DFT (PBEsol) gives dual cation-doped m-ZrO$_{2}$ (P21/c) with Y on 6.25% and Gd on 6.25% of cation sites and charge-compensating vacancies on 3.12% of O sites (zero stress, one Zr$_{28}$Y$_{2}$Gd$_{2}$O$_{62}$ special quasirandom structure (SQS)) (remark: not checked against measurements) a shortest pseudocubic lattice parameter of 5.176 Å, an intermediate edge length of the pseudocubic cell of 5.228 Å and a largest pseudocubic lattice parameter of 5.327 Å.
r²SCAN+rVV10 predicts that tetragonal (P42/nmc) ZrO2 with Al on 6.25% of the cation sites and compensating vacancies on 1.56% of the O sites (clamped to the polar phase's (111) plane at 0% biaxial strain, in its own lowest orientation, one quasi-random Zr30Al2O63 cell) (remark: not checked against measurements) has a shortest pseudocubic lattice parameter of 5.067 Å, an intermediate edge length of the pseudocubic cell of 5.075 Å and a largest pseudocubic lattice parameter of 5.218 Å.
r²SCAN+rVV10 gives antipolar orthorhombic (Pbca) Hf0.5Zr0.5O2 with Yb on 6.25% of the cation sites and compensating vacancies on 1.56% of the O sites (stress-free, one quasi-random Hf15Zr15Yb2O63 cell) (remark: not checked against measurements) a shortest pseudocubic lattice parameter of 5.025 Å, an intermediate edge length of the pseudocubic cell of 5.090 Å and a largest pseudocubic lattice parameter of 5.248 Å.
DFT-LDA gives Ce-doped tetragonal HfO$_{2}$ (P42/nmc) with 3.12% of the cation sites substituted (zero stress, one Hf$_{31}$CeO$_{64}$ special quasirandom structure (SQS)) a shortest pseudocubic lattice parameter of 5.015 Å, an intermediate edge length of the pseudocubic cell of 5.015 Å and a largest pseudocubic lattice parameter of 5.109 Å.
r²SCAN+rVV10 gives non-polar orthorhombic (Pbcn) HfO2 with In on 6.25% of the cation sites and Nb on 6.25% of the cation sites (stress-free, one quasi-random Hf28In2Nb2O64 cell) (remark: not checked against measurements) a shortest pseudocubic lattice parameter of 4.894 Å, an intermediate edge length of the pseudocubic cell of 5.200 Å and a largest pseudocubic lattice parameter of 5.720 Å.
hybrid DFT (HSE06) gives t-phase ZrO$_{2}$ (P42/nmc) with 6.25% Er (cation-site basis) and 1.56% compensating O vacancies (O-site basis) (zero stress, one Zr$_{30}$Er$_{2}$O$_{63}$ special quasirandom structure (SQS)) (remark: not checked against measurements) a shortest pseudocubic lattice parameter of 5.090 Å, an intermediate edge length of the pseudocubic cell of 5.096 Å and a largest pseudocubic lattice parameter of 5.181 Å.
DFT (PBEsol) predicts that monoclinic (P21/c) ZrO2 with N on 1.56% of the anion sites and F on 1.56% of the anion sites (stress-free, Zr32O62NF cell) (remark: not checked against measurements) has a shortest pseudocubic lattice parameter of 5.138 Å, an intermediate edge length of the pseudocubic cell of 5.208 Å and a largest pseudocubic lattice parameter of 5.304 Å.
DFT-LDA predicts that (Al, F)-codoped Hf$_{0.5}$Zr$_{0.5}$O$_{2}$ in the antipolar Pbca structure (3.12% cation and 1.56% anion substitution, respectively) (zero stress, one Zr$_{16}$Hf$_{15}$AlO$_{63}$F special quasirandom structure (SQS)) (remark: not checked against measurements) has a shortest pseudocubic lattice parameter of 4.960 Å, an intermediate edge length of the pseudocubic cell of 5.010 Å and a largest pseudocubic lattice parameter of 5.185 Å.
DFT (PBEsol) predicts that dual cation-doped m-ZrO$_{2}$ (P21/c) with Y on 6.25% and Ce on 3.12% of cation sites and charge-compensating vacancies on 1.56% of O sites (zero stress, one Zr$_{29}$Y$_{2}$CeO$_{63}$ special quasirandom structure (SQS)) has a shortest pseudocubic lattice parameter of 5.158 Å, an intermediate edge length of the pseudocubic cell of 5.227 Å and a largest pseudocubic lattice parameter of 5.313 Å.
DFT (PBEsol) gives HfO$_{2}$ with the monoclinic P21/c structure, Y acceptors on 12.5% of the cation sublattice, O-site vacancies (3.12%) providing charge compensation (on a (111) polar-phase template at +2% epitaxial strain, in its own energetically favored orientation, one Hf$_{28}$Y$_{4}$O$_{62}$ quasirandom configuration) (remark: not checked against measurements) a shortest pseudocubic lattice parameter of 4.994 Å, an intermediate edge length of the pseudocubic cell of 5.131 Å and a largest pseudocubic lattice parameter of 5.317 Å.
r²SCAN+rVV10 gives monoclinic (P21/c) Hf0.5Zr0.5O2 with Gd on 3.12% of the cation sites, Ga on 3.12% of the cation sites and compensating vacancies on 1.56% of the O sites (stress-free, one quasi-random Hf15Zr15GdGaO63 cell) (remark: not checked against measurements) a shortest pseudocubic lattice parameter of 5.121 Å, an intermediate edge length of the pseudocubic cell of 5.203 Å and a largest pseudocubic lattice parameter of 5.285 Å.
DFT-LDA gives antipolar orthorhombic (Pbca) ZrO2 with La on 6.25% of the cation sites and Nb on 6.25% of the cation sites (stress-free, one quasi-random Zr28La2Nb2O64 cell) (remark: not checked against measurements) a shortest pseudocubic lattice parameter of 5.022 Å, an intermediate edge length of the pseudocubic cell of 5.062 Å and a largest pseudocubic lattice parameter of 5.224 Å.
hybrid DFT (HSE06) predicts that tetragonal (P42/nmc) ZrO2 with Sc on 6.25% of the cation sites and Nb on 6.25% of the cation sites (stress-free, one quasi-random Zr28Sc2Nb2O64 cell) (remark: not checked against measurements) has a shortest pseudocubic lattice parameter of 5.065 Å, an intermediate edge length of the pseudocubic cell of 5.070 Å and a largest pseudocubic lattice parameter of 5.205 Å.
DFT (PBEsol) predicts that (Mg, W)-codoped t-ZrO$_{2}$ (P42/nmc) with dopants on 3.12% and 3.12% of cation sites, respectively (zero stress, one Zr$_{30}$MgWO$_{64}$ special quasirandom structure (SQS)) (remark: not checked against measurements) has a shortest pseudocubic lattice parameter of 5.068 Å, an intermediate edge length of the pseudocubic cell of 5.070 Å and a largest pseudocubic lattice parameter of 5.201 Å.
DFT-LDA gives monoclinic (P21/c) HfO2 with Zr on 50% of the cation sites, with the dopants filling adjacent cation planes in turn, normal to the polar phase's c axis (stress-free, Hf16Zr16O64 cell) a shortest pseudocubic lattice parameter of 5.066 Å, an intermediate edge length of the pseudocubic cell of 5.162 Å and a largest pseudocubic lattice parameter of 5.227 Å.
DFT (r2SCAN) predicts that calcium-doped HfO$_{2}$ in the polar Pca2_1 phase, Ca on 3.12% of cation sites with compensating V_O on 1.56% of O sites (on a (111) polar-phase template at +3% epitaxial strain, in its own energetically favored orientation, one Hf$_{31}$CaO$_{63}$ quasirandom configuration) (remark: not checked against measurements) has a shortest pseudocubic lattice parameter of 5.098 Å, an intermediate edge length of the pseudocubic cell of 5.122 Å and a largest pseudocubic lattice parameter of 5.328 Å.
DFT (PBEsol) gives Hf$_{0.5}$Zr$_{0.5}$O$_{2}$ with the monoclinic P21/c structure, Dy acceptors on 6.25% of the cation sublattice, O-site vacancies (1.56%) providing charge compensation (zero stress, one Hf$_{15}$Zr$_{15}$Dy$_{2}$O$_{63}$ special quasirandom structure (SQS)) (remark: not checked against measurements) a shortest pseudocubic lattice parameter of 5.148 Å, an intermediate edge length of the pseudocubic cell of 5.200 Å and a largest pseudocubic lattice parameter of 5.310 Å.
DFT (PBEsol) gives monoclinic (P21/c) Hf0.5Zr0.5O2 with Y on 6.25% of the cation sites and compensating vacancies on 1.56% of the O sites (clamped to the polar phase's (001) plane at -1% biaxial strain, in its own lowest orientation, one quasi-random Hf15Zr15Y2O63 cell) (remark: not checked against measurements) a shortest pseudocubic lattice parameter of 4.999 Å, an intermediate edge length of the pseudocubic cell of 5.201 Å and a largest pseudocubic lattice parameter of 5.347 Å.
DFT-LDA predicts that tetragonal (P42/nmc) Hf0.5Zr0.5O2 with La on 6.25% of the cation sites, Al on 6.25% of the cation sites and compensating vacancies on 3.12% of the O sites (stress-free, one quasi-random Hf14Zr14La2Al2O62 cell) (remark: not checked against measurements; the tetragonal cell is distorted, and is tetragonal only on average) has a shortest pseudocubic lattice parameter of 5.061 Å, an intermediate edge length of the pseudocubic cell of 5.072 Å and a largest pseudocubic lattice parameter of 5.091 Å.
DFT (PBEsol) gives Hf$_{0.5}$Zr$_{0.5}$O$_{2}$ with the monoclinic P21/c structure, Sr acceptors on 3.12% of the cation sublattice, O-site vacancies (1.56%) providing charge compensation (on a (111) polar-phase template at +3% epitaxial strain, in its own energetically favored orientation, one Zr$_{16}$Hf$_{15}$SrO$_{63}$ quasirandom configuration) (remark: not checked against measurements) a shortest pseudocubic lattice parameter of 4.981 Å, an intermediate edge length of the pseudocubic cell of 5.154 Å and a largest pseudocubic lattice parameter of 5.346 Å.
DFT (PBEsol) predicts that non-polar orthorhombic (Pbcn) HfO2 with Gd on 3.12% of the cation sites and Nb on 3.12% of the cation sites (stress-free, one quasi-random Hf30GdNbO64 cell) (remark: not checked against measurements) has a shortest pseudocubic lattice parameter of 4.918 Å, an intermediate edge length of the pseudocubic cell of 5.204 Å and a largest pseudocubic lattice parameter of 5.717 Å.
DFT-LDA predicts that antipolar orthorhombic ZrO$_{2}$ (Pbca) with 6.25 cat.% Y, 6.25 cat.% Sc and charge-compensating oxygen vacancies (3.12% of O sites) (zero stress, one Zr$_{28}$Y$_{2}$Sc$_{2}$O$_{62}$ special quasirandom structure (SQS)) (remark: not checked against measurements) has a shortest pseudocubic lattice parameter of 5.026 Å, an intermediate edge length of the pseudocubic cell of 5.058 Å and a largest pseudocubic lattice parameter of 5.187 Å.
hybrid DFT (HSE06) gives tetragonal (P42/nmc) HfO2 with Al on 12.5% of the cation sites, Ge on 6.25% of the cation sites and compensating vacancies on 3.12% of the O sites (stress-free, one quasi-random Hf26Al4Ge2O62 cell) (remark: not checked against measurements; the tetragonal cell is distorted, and is tetragonal only on average) a shortest pseudocubic lattice parameter of 5.016 Å, an intermediate edge length of the pseudocubic cell of 5.030 Å and a largest pseudocubic lattice parameter of 5.166 Å.
DFT-LDA gives 6.25 cat.% Y-doped ZrO$_{2}$ in the m-phase (P21/c) with 1.56% of its O sites vacant for charge balance and the dopants progressively filling adjoining cation layers perpendicular to the b direction of the ferroelectric cell (Zr$_{30}$Y$_{2}$O$_{63}$ supercell, zero stress) (remark: not checked against measurements) a shortest pseudocubic lattice parameter of 5.107 Å, an intermediate edge length of the pseudocubic cell of 5.189 Å and a largest pseudocubic lattice parameter of 5.259 Å.